DFT results

[DFT-HSE06] gallium nitride, missing Ga atom complexed with Si at the Ga position, charge -1, spin 1/2, about C1 symmetry, nucleus: Ga with 4 N at 1.92 to 1.96 Å, 1.92 Å from the atom with the most spin, the lower in isotropic coupling's size of 2 such (remark: the isotropic part lacks core polarization): smallest-magnitude principal value of the ⁶⁹Ga hyperfine tensor = -100 MHz, gallium-69 hyperfine parameter along the principal axis of second-strongest coupling = -103 MHz, principal value of A(⁶⁹Ga) with the greatest magnitude = -103 MHz